Simulation summary

- KBr (Fm-3m), on the lattice of KCl: WC hole effective mass mh* harmonically averaged over directions 1.048 mₑ
- ordered Ba0.5Sr0.5Hf0.5Ti0.5O3 (P4/nmm), -0.75% biaxial strain in the (001) plane: DFT-PBEsol (remark: doubtful) hole effective mass mh* harmonically averaged over directions 1.276 mₑ
- NbOCl3 (P42/mnm), at 1.5 GPa: rSCAN hole effective mass mh* harmonically averaged over directions 1.455 mₑ
- zinc blende InP (F-43m): DFT-PBEsol hole effective mass mh* harmonically averaged over directions 0.112 mₑ [lab value: hole mass 0.64 m_e (density-of-states)]